{"formula": "C4H16N2O10", "sg": "P-1", "xc": "r²SCAN+rVV10", "E_hull [meV atom⁻¹]": 358, "E_coh [eV/atom]": 3.93, "volumetric mass density [g/cc]": 1.68}
{"formula": "NbMnMg30O32", "sg": "P4/mmm", "xc": "r²SCAN+U", "E_hull [meV atom⁻¹]": 56, "volumetric mass density [g/cc]": 3.80}
{"formula": "MnNa2GeBr6", "sg": "R3", "xc": "r²SCAN+U+rVV10", "electron effective mass for density of states calculations [mₑ]": 3.0, "electron effective density of states (Nc) at 300 K [per cm³]": 1.3e+20, "energy separation to the next conduction band of the same spin [eV]": 0.20, "hole effective mass mh* [mₑ]": 2.2, "hole DOS effective mass [mₑ]": 2.1, "Nv at 300 K [per cm³]": 7.6e+19}
{"formula": "K3NdY2Se6", "sg": "C2/m", "xc": "r²SCAN+rVV10 shifted to the HSE06 gap", "refractive index along c* at a wavelength of 589 nm": 2.30, "index of refraction for b-polarized light (589 nm)": 2.47, "refractive index na at 589 nm": 2.47}
{"formula": "GaZn3Au4", "sg": "I4/mmm", "xc": "r2SCAN", "g(EF) [per eV per atom]": 0.22}
{"formula": "CoLa2CaSr", "sg": "P4/mmm", "xc": "r2SCAN", "absorption cross section per unit volume of a small sphere in water from 400 to 700 nm [μm²/μm³]": 23, "absorption cross section per unit volume of a small sphere in water from 700 to 1350 nm [μm²/μm³]": 6.8}
{"formula": "Pt2PdLa3", "sg": "R-3c", "xc": "r2SCAN", "unscreened Drude ħω_p [eV]": 3.91, "smallest principal value of unscreened ħω_p [eV]": 3.34, "energy of the lowest plasmon mode [eV]": 10.00, "negative of the ratio of the real to the imaginary part of the permittivity at 633 nm": 0.30, "percentage of solar radiation absorbed by an opaque slab [%]": 45, "fraction of daylight transmitted by a 10-nm-thick film [%]": 44}
{"formula": "Ce3NaBr8", "sg": "R-3m", "xc": "r²SCAN+U", "spontaneous magnetization [T]": 0.13, "DOS spin polarization at EF [%]": 100}
{"formula": "CuMnCr4Se8", "sg": "F-43m", "xc": "r²SCAN+SOC", "orbital moment μL of Cu for spins parallel to the a axis [μ_B]": 0.008, "orbital moment μL of Mn for spins parallel to the a axis [μ_B]": 0.014, "orbital moment μL of Cr for spins parallel to the a axis [μ_B]": -0.008}
{"formula": "Sn5La8As", "sg": "I-4", "xc": "r2SCAN", "remark": "metallic, and in good metals electrons carry most of the heat", "K/μ": 1.87, "longitudinal acoustic velocity [km/s]": 3.65, "transverse speed of sound [km/s]": 2.04, "average elastic wave velocity vm [km/s]": 2.27, "Debye temperature [K]": 211, "glass limit of κ_lat [W/m-K]": 0.42}
{"formula": "NiV2Se4", "sg": "P-3m1", "xc": "r²SCAN+rVV10", "conduction-band effective mass [mₑ]": 2.10}
{"formula": "ordered EuCo2Ge0.5Si1.5", "sg": "P4mm", "xc": "r2SCAN", "shortest Co–Si distance [Å]": 2.25, "shortest Co–Ge distance [Å]": 2.32, "shortest Eu–Si distance [Å]": 3.08, "shortest Eu–Ge distance [Å]": 3.09}
{"formula": "ScLa2SbO7", "sg": "Imma", "xc": "r²SCAN+SOC", "valence-band spin splitting [meV]": 0.00, "linear spin-splitting coefficient for holes [eV Å]": 0.00, "conduction-electron spin splitting [meV]": 0.00, "spin-splitting coefficient αCB [eV Å]": 0.00}
{"formula": "Zr4Rb5F21", "sg": "P21", "xc": "HSE06", "calculated smallest direct gap [eV]": 8.23, "calculated Eg^SOC [eV]": 8.23}
{"formula": "Sc2Ba3O6", "sg": "I4/mmm", "xc": "r2SCAN", "VB1–VB2 splitting [eV]": 0.01}
{"formula": "ordered ThSb0.5As0.25P0.25", "sg": "P2/m", "xc": "r²SCAN+rVV10", "perceptual lightness L*": 63, "a* coordinate in CIELAB color space": -5, "CIELAB b* (+ yellow, − blue)": -6, "C* value in CIELAB color space": 7}
{"formula": "Al2FeMn", "sg": "Cmmm", "xc": "r2SCAN", "mean Bader atomic volume of manganese [Å³]": 15.2, "mean Bader atomic volume of iron [Å³]": 16.2, "mean Bader atomic volume of aluminum [Å³]": 11.1}
{"formula": "tetragonal ReCsO4", "sg": "I41/amd", "xc": "r²SCAN shifted to the HSE06 gap", "E_onset (direct absorption, α = 1/μm) [eV]": 5.98, "calculated absorption onset energy minus bandgap [eV]": 0.09, "E_onset (direct absorption, α = 10/μm) [eV]": 6.04, "optical absorption coefficient for vertical transitions at a wavelength of 589 nm [per μm]": 0.00, "ideal PCE at 0.5 μm absorber thickness (direct transitions only) [%]": 0.0}
{"formula": "UO2(H2PO2)2·H2O", "sg": "P21/c", "xc": "r²SCAN+rVV10", "uranium 6d occupation number per atom": 1.7, "normalized first moment of the occupied U 6d projected density of states about the VBM [eV]": -3.24, "uranium 5f occupation number per atom": 2.6, "normalized first moment of the occupied U 5f projected density of states about the VBM [eV]": -1.45, "hydrogen 1s occupation number per atom": 0.8, "normalized first moment of the occupied H 1s projected density of states about the VBM [eV]": -4.30}
{"formula": "CaCo2GeP", "sg": "I4mm", "xc": "r2SCAN", "11 component of the elastic stiffness tensor in Voigt notation [GPa]": 220, "12 component of the elastic stiffness tensor in Voigt notation [GPa]": 37.5, "13 component of the elastic stiffness tensor in Voigt notation [GPa]": 64.3, "33 component of the elastic stiffness tensor in Voigt notation [GPa]": 136, "44 component of the elastic stiffness tensor in Voigt notation [GPa]": 84.9, "66 component of the elastic stiffness tensor in Voigt notation [GPa]": 84.0}
{"formula": "Ag2CeRb2S4", "sg": "C2/m", "xc": "r²SCAN+rVV10", "hole effective mass along [010] [mₑ]": 0.56, "mh* (∥ a) [mₑ]": 7.8}
{"formula": "UCo2Ge2", "sg": "C2/m", "xc": "r2SCAN", "uranium 6d occupation number per atom": 2.9, "DOS-weighted average of E − EF over occupied U 6d states [eV]": -3.27, "uranium 5f occupation number per atom": 2.9, "DOS-weighted average of E − EF over occupied U 5f states [eV]": -0.87, "cobalt 3d occupation number per atom": 7.9, "DOS-weighted average of E − EF over occupied Co 3d states [eV]": -1.98}
{"formula": "IrTl2KBr8", "sg": "P2/m", "xc": "r²SCAN+rVV10", "hyperbolic bandwidth [eV]": 0.08, "⟨ε2^inter⟩ (800–2500 nm)": 1.9}
{"formula": "Al4NiY", "sg": "Cmcm", "xc": "r2SCAN", "shortest Ni–Al distance [Å]": 2.29, "shortest Al–Al distance [Å]": 2.59, "shortest Y–Al distance [Å]": 2.99}
{"formula": "K3MnAs2O8", "sg": "C2/m", "xc": "r²SCAN+U", "ΔE to next VB (same spin) [eV]": 0.33}
{"formula": "Ag2SrGeSe2S2", "sg": "C2", "xc": "r2SCAN", "enthalpy of formation [eV/atom]": -0.83}
{"formula": "Y6Pd2Ga", "sg": "Immm", "xc": "r2SCAN", "yttrium 4d occupation number per atom": 2.0, "DOS-weighted average of E − EF over occupied Y 4d states [eV]": -1.57, "palladium 4d occupation number per atom": 9.2, "DOS-weighted average of E − EF over occupied Pd 4d states [eV]": -3.76, "gallium 4s occupation number per atom": 1.3, "DOS-weighted average of E − EF over occupied Ga 4s states [eV]": -6.21}
{"formula": "Ga2Fe5B2", "sg": "Cmce", "xc": "r2SCAN", "iron 3d occupation number per atom": 6.8, "DOS-weighted average of E − EF over occupied Fe 3d states [eV]": -2.80, "gallium 4s occupation number per atom": 1.2, "DOS-weighted average of E − EF over occupied Ga 4s states [eV]": -7.16, "gallium 4p occupation number per atom": 2.4, "DOS-weighted average of E − EF over occupied Ga 4p states [eV]": -3.92}
{"formula": "CsMnO2", "sg": "C2/c", "xc": "r²SCAN+U shifted to the HSE06 gap", "E_onset (direct absorption, α = 1/μm) [eV]": 4.11, "calculated absorption onset energy minus bandgap [eV]": 0.38, "E_onset (direct absorption, α = 10/μm) [eV]": 4.46, "optical absorption coefficient for vertical transitions at a wavelength of 589 nm [per μm]": 0.00, "ideal PCE at 0.5 μm absorber thickness (direct transitions only) [%]": 0.0}
{"formula": "RbPbPS4", "sg": "P212121", "xc": "r²SCAN+rVV10", "enthalpy of formation [eV/atom]": -0.84}
{"formula": "Ti8Si", "sg": "I4/mmm", "xc": "r2SCAN", "reflectivity for light of wavelength 450 nm [%]": 53, "reflectivity for light of wavelength 550 nm [%]": 51, "reflectivity for light of wavelength 633 nm [%]": 55, "reflectivity for light of wavelength 650 nm [%]": 56}
{"formula": "SnZn4Au5", "sg": "P4/mmm", "xc": "r2SCAN", "average QTAIM charge of Au [e]": -0.60, "average QTAIM charge of Zn [e]": 0.64, "average QTAIM charge of Sn [e]": 0.47}